Calculations on RhScBaO$_6$ in #163 with BEEF-vdW (remark: doubtful: the average over energy may be far from the value at the Fermi level itself, and can even change the other way) yield a spin polarization around the Fermi energy of 23.88 %.
Calculations on Fe2Mn3Pt2Ni in Pmm2 with r²SCAN yield a spin polarization around the Fermi energy of -53.53 % and a largest local spin magnetic moment μ$_{spin}$ of 3.822 μ_B.
With r²SCAN, we obtain for SnMn$_3$ in #223 (in the unit cell of V$_3$Sn) a spin polarization around the Fermi energy of -36.64 %, a Hill shear modulus of 71.11 GPa, a VRH Young's modulus of 181.2 GPa, a stiffness matrix element C11 of 288.5 GPa, a stiffness matrix element C12 of 56.36 GPa and a stiffness matrix element C44 of 50.65 GPa.
With PBEsol, we obtain for VKCs$_2$I$_6$ in #225 a spin polarization around the Fermi energy of 100 % and a largest local spin magnetic moment μ$_{spin}$ of 1.905 μ_B.
With PBEsol, we obtain for Fe3Ni7 in C2/m (+3% biaxial strain in the (001) plane) a spin polarization around the Fermi energy of -62.79 %, a largest local spin magnetic moment μ$_{spin}$ of 2.881 μ_B, an E$_{strained}$ − E$_{unstrained}$ of 21.30 meV atom⁻¹ and a mean in-plane stress (negative in compression) of 9.970 GPa.
With PBEsol, we obtain for V$_3$BaO$_8$ in #12 (-1% equibiaxial strain in (001)) a spin polarization around the Fermi energy of 78.57 %, a largest local spin magnetic moment μ$_{spin}$ of 0.806 μ_B, an E$_{strained}$ − E$_{unstrained}$ of 1.303 meV atom⁻¹ and a mean in-plane stress (negative in compression) of -1.073 GPa.
With HSE06, we obtain for DyInCu3Au in R3m a spin polarization around the Fermi energy of -20.93 % and a largest local spin magnetic moment μ$_{spin}$ of 5.038 μ_B.
Calculations on CoPt7 in Fm-3m (+2% biaxial strain in the (001) plane, other dimensions held) with LDA yield a spin polarization around the Fermi energy of -33.07 %, a largest local spin magnetic moment μ$_{spin}$ of 2.086 μ_B, a magnetocrystalline anisotropy energy E$_{MCA}$ (positive favors an easy axis) of -0.013 meV atom⁻¹, a uniaxial magnetocrystalline anisotropy constant K$_u$ (positive for easy axis) of -0.138 MJ/m³, an atomic orbital magnetic moment (most magnetic element) of 0.018 μ_B and an E$_{strained}$ − E$_{unstrained}$ of 21.80 meV atom⁻¹.
Calculations on TaMo$_2$VTe$_8$ in #156 with r²SCAN yield a spin polarization around the Fermi energy of 13.46 % and a largest local spin magnetic moment μ$_{spin}$ of 1.250 μ_B.
Calculations on BiFeO in #166 with r²SCAN (remark: doubtful) yield a spin polarization around the Fermi energy of -61.19 %.
With r²SCAN, we obtain for AlCo$_2$Mn in #221 a spin polarization around the Fermi energy of 21.05 %, a largest local spin magnetic moment μ$_{spin}$ of 3.221 μ_B and a total energy with respect to the Fm$\bar{3}$m-ordered phase of 47.12 meV atom⁻¹.
Calculations on CuAg$_2$Co in #123 with HSE06 (remark: doubtful) yield a spin polarization around the Fermi energy of -14.32 %.
Calculations on Pt$_7$Cr in #225 with PBEsol (remark: doubtful) yield a spin polarization around the Fermi energy of 30.52 %.
With PBEsol, we obtain for MnFe3CoNi3 in Imm2 (on the lattice of MnFe3PtNi3) (remark: doubtful) a spin polarization around the Fermi energy of -34.77 %.
Calculations on VLuF$_6$ in #225 with AM05 yield a spin polarization around the Fermi energy of 100 % and a largest local spin magnetic moment μ$_{spin}$ of 1.856 μ_B.
With optB88-vdW, we obtain for NiCoV$_2$Si$_2$ in #115 (-0.5% equibiaxial strain in (001)) (remark: doubtful) a spin polarization around the Fermi energy of 36.84 %.
Calculations on ZrMn6Ge6 in P6/mmm (spins parallel) with rVV10 (remark: doubtful) yield a spin polarization around the Fermi energy of 8.73 %.
With PBEsol, we obtain for BiCeTe in #129 (-3% equibiaxial strain in (100)) a spin polarization around the Fermi energy of 86.71 %, a largest local spin magnetic moment μ$_{spin}$ of 0.674 μ_B, an E$_{strained}$ − E$_{unstrained}$ of 14.86 meV atom⁻¹ and a mean in-plane stress (negative in compression) of -2.790 GPa.
With PBEsol, we obtain for UPt4Sn in F-43m a spin polarization around the Fermi energy of 81.13 %, a Hill shear modulus of 71.59 GPa, a VRH Young's modulus of 192.0 GPa, a stiffness matrix element C11 of 267.7 GPa, a stiffness matrix element C12 of 168.0 GPa and a stiffness matrix element C44 of 91.23 GPa.
With r²SCAN, we obtain for CuBaO$_2$ in #129 a spin polarization around the Fermi energy of -85.30 %.
Calculations on ScTiBr$_6$ in #148 (in the unit cell of TiGaBr$_6$) with r²SCAN yield a spin polarization around the Fermi energy of 100 % and a largest local spin magnetic moment μ$_{spin}$ of 0.923 μ_B.
With PBEsol, we obtain for Cu$_7$Nb in #225 (remark: doubtful) a spin polarization around the Fermi energy of 25.16 %.
Calculations on ScCoF6 in R-3 with PBEsol yield a spin polarization around the Fermi energy of -100 % and a largest local spin magnetic moment μ$_{spin}$ of 3.126 μ_B.
With PBEsol, we obtain for In$_2$Li$_4$YCe in #123 (in the unit cell of CeYAg$_4$In$_2$) a spin polarization around the Fermi energy of 80.10 %.
Calculations on Ni$_3$Fe$_4$ in #139 (-3.6% uniaxial deformation along [001]) with PBEsol (remark: doubtful: two programs disagree under PBEsol) yield a spin polarization around the Fermi energy of -15.13 %.
With vdW-DF, we obtain for Sr2VNbO6 in C2/m (spins ferromagnetic) (remark: doubtful) a spin polarization around the Fermi energy of 82.59 % and a largest local spin magnetic moment μ$_{spin}$ of 1.630 μ_B.
With PBEsol, we obtain for ZrPr$_2$O$_2$ in #139 a spin polarization around the Fermi energy of 70.16 %, a largest local spin magnetic moment μ$_{spin}$ of 1.963 μ_B, a Hill shear modulus of 24.44 GPa, a VRH Young's modulus of 62.59 GPa, a stiffness matrix element C11 of 107.5 GPa and a stiffness matrix element C12 of 32.33 GPa.
Calculations on RuCa$_3$O$_6$ in #12 (in the unit cell of Ba$_3$RuO$_6$) with GAM yield a spin polarization around the Fermi energy of 99.56 % and a largest local spin magnetic moment μ$_{spin}$ of 1.416 μ_B.
Calculations on Co$_3$Si$_2$ in #123 with r²SCAN (remark: doubtful) yield a spin polarization around the Fermi energy of -27.23 %.
Calculations on AlCoF₆ in R3̄ with rMS-RPBEl yield a spin polarization around the Fermi energy of -100 % and a largest local spin magnetic moment μ$_{spin}$ of 3.211 μ_B.
With r²SCAN, we obtain for Co7Sn in Fm-3m a spin polarization around the Fermi energy of -45.46 %, a Hill shear modulus of 71.95 GPa, a VRH Young's modulus of 189.7 GPa, a stiffness matrix element C11 of 213.3 GPa, a stiffness matrix element C12 of 154.8 GPa and a stiffness matrix element C44 of 129.3 GPa.
Calculations on MnTiAs in #189 (collinear up-up-down state) with AM05 yield a spin polarization around the Fermi energy of 10.82 %, a largest local spin magnetic moment μ$_{spin}$ of 1.361 μ_B and an energy difference ΔE with respect to the FM-initialised solution of -32.95 meV per Mn atom.